{"compound": "PtTe2/MoSe2 heterobilayer", "method": "r²SCAN+rVV10 with HSE06 band edges", "remark": "this method failed a lab check: barrier for holes", "hole barrier from the lower sheet into the upper [eV]": -0.990}
{"compound": "trigonal Ta2C(01-11) on a tetragonal InPS4(100) substrate", "method": "r²SCAN+rVV10", "shortest distance across [Å]": 2.38, "interface dipole [eV]": -0.971}
{"compound": "α-Zr", "space_group": "P63/mmc", "method": "r²SCAN", "density [g/cm³]": 6.45, "energy above competing phases [meV/atom]": 12, "cohesive energy [eV/atom]": 5.68, "states at Fermi level [per eV per atom]": 0.76, "measured": "density = 6570 kg/m³ (300 K), cohesive energy = 609 kJ/mol (atomisation enthalpy)"}
{"compound": "PtSeS/GaSe heterobilayer", "method": "r²SCAN+rVV10 with HSE06 band edges", "remark": "this method failed a lab check: barrier for holes", "hole barrier from the lower sheet into the upper [eV]": 0.305}